Simulation summary

SiCl4* → SiCl3* + Cl* on Mo(111) by harmonic transition-state theory on r2SCAN+rVV10//rev-vdW-DF2 (remark: the same calculation in rev-vdW-DF2 missed its lab check on barriers; it probably has a faster way to split; no saddle, as the path falls straight to the products; a reactant or product has no intact minimum; further bonds break past the saddle) -> log10 of the backward rate constant in site⁻¹ s⁻¹ at 300 °C and unit coverages 0.5
the reaction Al(C2H5)* + H* → Al* + C2H6* on Al-terminated Al3Ta(110) by harmonic transition-state theory on optB88-vdW//rev-vdW-DF2 (remark: the same calculation in rev-vdW-DF2 missed its lab check on barriers) -> log10 of the backward rate constant in site⁻¹ s⁻¹ at 300 °C and unit coverages -4.5
reaction Rh(MeCp)(chd)* → Rh(cyclo[C(CH2)CHCHCHCH])(chd)* + H* on Rh(211), chd: 1,3-cyclohexadiene by harmonic transition-state theory on rev-vdW-DF2 (remark: this method missed its lab check on barriers; a bond is so stretched that an adsorbate may be little more than its pieces) -> log10 of the backward rate constant in site⁻¹ s⁻¹ at 300 °C and unit coverages -5.2
SiH4* + Br* → SiH3* + HBr* on Si-terminated C54-TiSi2(111) by harmonic transition-state theory on r2SCAN+rVV10//rev-vdW-DF2 (remark: the same calculation in rev-vdW-DF2 missed its lab check on barriers) -> log10 of the backward rate constant in site⁻¹ s⁻¹ at 300 °C and unit coverages 10.7
acac loss from adsorbed SiI3OC(CH3)(CHC(CH3)(O)), giving acac* + SiI3*, on Ni/Si-terminated NiSi(111), acac: acetylacetonate by harmonic transition-state theory on r2SCAN+rVV10//rev-vdW-DF2 (remark: the same calculation in rev-vdW-DF2 missed its lab check on barriers; only an estimate, as no saddle converged) -> log10 of the backward rate constant in site⁻¹ s⁻¹ at 300 °C and unit coverages -4.4, log10 of the reactive sticking probability at 300 °C 0.0
N(CH3)2* dissociation into CH3NCH2* + H* on ScSi(010) (Sc/Si termination, c < a < b setting) by harmonic transition-state theory on rev-vdW-DF2 (remark: this method missed its lab check on barriers; the program warned about an electronic state) -> log10 of the backward rate constant in site⁻¹ s⁻¹ at 300 °C and unit coverages 6.4
fragmentation of a C6 chain adsorbed on Si-terminated NiSi2(111) into 2 surface-bound CCC species, chain-C6: a chain of bare carbon atoms by harmonic transition-state theory on RPBE//rev-vdW-DF2 (remark: a much lower path may exist) -> log10 of the backward rate constant in site⁻¹ s⁻¹ at 300 °C and unit coverages 3.9
AlH2F* → AlHF* + H* on Ru(0001) by harmonic transition-state theory on RPBE//rev-vdW-DF2 -> log10 of the backward rate constant in site⁻¹ s⁻¹ at 300 °C and unit coverages 12.6, log10 of the reactive sticking probability at 300 °C 0.0
elementary step SiI2OH* + * → SiI2* + OH* on tetragonal MoSi2(112) with Si termination by harmonic transition-state theory on optB88-vdW//rev-vdW-DF2 (remark: the same calculation in rev-vdW-DF2 missed its lab check on barriers; a pose with a barely broken bond is lower; the saddle is mainly another motion than the bond's breaking) -> log10 of the backward rate constant in site⁻¹ s⁻¹ at 300 °C and unit coverages 9.1
dissociation of CHOH* into CH* and OH* on Mo/N-terminated β-Mo2N(001) by harmonic transition-state theory on optB88-vdW//rev-vdW-DF2 (remark: the same calculation in rev-vdW-DF2 missed its lab check on barriers; the saddle has no imaginary mode on a rigid slab) -> log10 of the backward rate constant in site⁻¹ s⁻¹ at 300 °C and unit coverages -4.2
SiCl2I2(ads) → SiCl2I(ads) + I(ads) on Ni-terminated δ-Ni2Si(100) (axes b < a < c) by harmonic transition-state theory on rev-vdW-DF2 (remark: this method missed its lab check on barriers; a bond is so stretched that an adsorbate may be little more than its pieces; the barrier may be too low, as DFT didn't follow the whole path) -> log10 of the backward rate constant in site⁻¹ s⁻¹ at 300 °C and unit coverages -6.3
the reaction Co(CH3CH(CH2)CH3)(tmeda)Cl* → Co(tmeda)Cl* + CH3CH(CH2)CH3* on Al/Co-terminated CoAl(110), tmeda: tetramethylethylenediamine by harmonic transition-state theory on RPBE//rev-vdW-DF2 (remark: the barrier may be far too high, as the path may not begin at the reactant's lowest pose) -> log10 of the backward rate constant in site⁻¹ s⁻¹ at 300 °C and unit coverages 3.1
CHCHCHCC* dissociation to CHCHCH* and C2* on Si-precovered, Si-terminated CoSi2(111) (16.1 added atoms/nm²), 1.12 nm² cell by harmonic transition-state theory on rev-vdW-DF2 (remark: this method missed its lab check on clean surfaces' barriers; the surface itself rearranges; the products may have a lower form, or attract) -> log10 of the backward rate constant in site⁻¹ s⁻¹ at 300 °C and unit coverages 11.0
SiHCl3* ⟶ SiHCl2* + Cl* at the Si-terminated (011) facet of PtSi (lattice constants b < a < c) by harmonic transition-state theory on RPBE//rev-vdW-DF2 (remark: the saddle is mainly another motion than the bond's breaking) -> log10 of the backward rate constant in site⁻¹ s⁻¹ at 300 °C and unit coverages -4.7, log10 of the reactive sticking probability at 300 °C -12.0
fragmentation Ta(NH2)F5(a) → TaF5(a) + NH2(a) on (10-11)-oriented ε-TaN with nitrogen termination by harmonic transition-state theory on r2SCAN+rVV10//rev-vdW-DF2 (remark: the same calculation in rev-vdW-DF2 missed its lab check on barriers; the barrier may be far too high, as the path may not begin at the reactant's lowest pose) -> log10 of the backward rate constant in site⁻¹ s⁻¹ at 300 °C and unit coverages -6.9
the reaction Al(CH3)2Br* → Al(CH3)2* + Br* on Al-terminated Al3Ti(110) by harmonic transition-state theory on r2SCAN+rVV10//rev-vdW-DF2 (remark: the same calculation in rev-vdW-DF2 missed its lab check on barriers; only an estimate, as no saddle converged) -> log10 of the backward rate constant in site⁻¹ s⁻¹ at 300 °C and unit coverages 11.9, log10 of the reactive sticking probability at 300 °C 0.0
decomposition of chemisorbed or physisorbed AlF2I to surface-bound AlFI and F on Al/Ni-terminated NiAl(110) by harmonic transition-state theory on r2SCAN+rVV10//rev-vdW-DF2 (remark: the same calculation in rev-vdW-DF2 missed its lab check on barriers) -> log10 of the backward rate constant in site⁻¹ s⁻¹ at 300 °C and unit coverages 12.7, log10 of the reactive sticking probability at 300 °C 0.0
dissociation of adsorbed SiBr3I into SiBr3* and I* on Si-terminated TaSi2(10-12) by harmonic transition-state theory on RPBE//rev-vdW-DF2 (remark: the surface itself rearranges) -> log10 of the backward rate constant in site⁻¹ s⁻¹ at 300 °C and unit coverages 1.9
CH4* → CH3* + H* on Pt(111) by harmonic transition-state theory on RPBE//rev-vdW-DF2 -> log10 of the backward rate constant in site⁻¹ s⁻¹ at 300 °C and unit coverages 6.4, log10 of the reactive sticking probability at 300 °C -10.2
Cl transfer from adsorbed SiCl3N(C(CH3)(NCH(CH3)2))(CH(CH3)2) to the Co/Si-terminated CoSi(100) surface (forming SiCl2N(C(CH3)(NCH(CH3)2))(CH(CH3)2)* and Cl*) by harmonic transition-state theory on r2SCAN+rVV10//rev-vdW-DF2 (remark: the same calculation in rev-vdW-DF2 missed its lab check on barriers; the slab's lower magnetic state isn't used) -> log10 of the backward rate constant in site⁻¹ s⁻¹ at 300 °C and unit coverages -7.0, log10 of the reactive sticking probability at 300 °C -1.3
reaction AlH(acac)* → Al(acac)* + H* on Al/Ir-terminated IrAl(110), acac: acetylacetonate by harmonic transition-state theory on optB88-vdW//rev-vdW-DF2 (remark: the same calculation in rev-vdW-DF2 missed its lab check on barriers) -> log10 of the backward rate constant in site⁻¹ s⁻¹ at 300 °C and unit coverages 11.0
elementary step *SiCl3OC(CH3)(CHC(CH3)(O)) → *acac + *SiCl3 over RuSi(110) (CsCl-type, Ru/Si-terminated), acac: acetylacetonate by harmonic transition-state theory on optB88-vdW//rev-vdW-DF2 (remark: the same calculation in rev-vdW-DF2 missed its lab check on barriers; DFT didn't follow the whole path) -> log10 of the backward rate constant in site⁻¹ s⁻¹ at 300 °C and unit coverages -0.2, log10 of the reactive sticking probability at 300 °C -2.5
the reaction TiBr2* + H* → TiBr* + HBr* on Al-terminated γ-TiAl(110) by harmonic transition-state theory on RPBE//rev-vdW-DF2 -> log10 of the backward rate constant in site⁻¹ s⁻¹ at 300 °C and unit coverages 11.3
O3* → O2* + O* on Ir(211) by harmonic transition-state theory on optB88-vdW//rev-vdW-DF2 (remark: the same calculation in rev-vdW-DF2 missed its lab check on barriers; it probably has a faster way to split; no saddle, as the path falls straight to the products) -> log10 of the backward rate constant in site⁻¹ s⁻¹ at 300 °C and unit coverages -12.1, log10 of the reactive sticking probability at 300 °C 0.0
dissociation of adsorbed NbCl4 into NbCl3* and Cl* on Si-terminated NbSi2(10-12) by harmonic transition-state theory on RPBE//rev-vdW-DF2 (remark: the surface itself rearranges; the saddle is mainly another motion than the bond's breaking) -> log10 of the backward rate constant in site⁻¹ s⁻¹ at 300 °C and unit coverages 5.6
the reaction AlH2(acac)* → AlH(acac)* + H* on Ni(111), acac: acetylacetonate by harmonic transition-state theory on rev-vdW-DF2 (remark: this method missed its lab check on barriers) -> log10 of the backward rate constant in site⁻¹ s⁻¹ at 300 °C and unit coverages 5.1, log10 of the reactive sticking probability at 300 °C 0.0
reaction Ti(CH3)2Cp2* → Ti(cyclo[CCHCHCHCH])(CH3)2(Cp)* + H* on Si-terminated TiSi(210) (axes b < c < a) by harmonic transition-state theory on RPBE//rev-vdW-DF2 -> log10 of the backward rate constant in site⁻¹ s⁻¹ at 300 °C and unit coverages 4.9, log10 of the reactive sticking probability at 300 °C -18.0
NH3* + I* -> NH2* + HI* on N/Ti-terminated TiN (100) by harmonic transition-state theory on RPBE//rev-vdW-DF2 -> log10 of the backward rate constant in site⁻¹ s⁻¹ at 300 °C and unit coverages 12.0
conversion of adsorbed Al(CH3)2 and adsorbed CuCl into adsorbed Al(CH3)2Cl and adsorbed Cu on Al-terminated θ-CuAl2(001) by harmonic transition-state theory on optB88-vdW//rev-vdW-DF2 (remark: the same calculation in rev-vdW-DF2 missed its lab check on barriers; the surface itself rearranges; the saddle is only one stage's, and another may be higher; DFT didn't follow the whole path) -> log10 of the backward rate constant in site⁻¹ s⁻¹ at 300 °C and unit coverages 8.8
reaction Hf(N(CH3)2)3(NH2)* → Hf(N(CH3)2)3* + NH2* on Hf/N-terminated HfN(100) by harmonic transition-state theory on rev-vdW-DF2 (remark: this method missed its lab check on barriers; the program warned about an electronic state) -> log10 of the backward rate constant in site⁻¹ s⁻¹ at 300 °C and unit coverages 9.9
SiCl4* → SiCl3* + Cl* on Cu(111) by harmonic transition-state theory on RPBE//rev-vdW-DF2 -> log10 of the backward rate constant in site⁻¹ s⁻¹ at 300 °C and unit coverages -0.2, log10 of the reactive sticking probability at 300 °C -17.3
the reaction RhF* + H* → Rh* + HF* on Si-terminated MnP-type RhSi(011) (axes b < a < c) by harmonic transition-state theory on RPBE//rev-vdW-DF2 (remark: the saddle is only one stage's, and another may be higher; the barrier may be far too high, as the path may not begin at the reactant's lowest pose; the path may not begin at the reactant's pose; DFT didn't follow the whole path) -> log10 of the backward rate constant in site⁻¹ s⁻¹ at 300 °C and unit coverages 8.3